gas-phase ligand exchange between GeH4 and SiH2Cl2 to form GeH3Cl and SiH3Cl by ωB97X-D3(BJ) → ΔS‡(298 K, 1 bar) relative to separated reactants on the singlet surface -128.7 J/(mol K), ΔZPVE from the separated reactants to the singlet TS 5.6 kJ/mol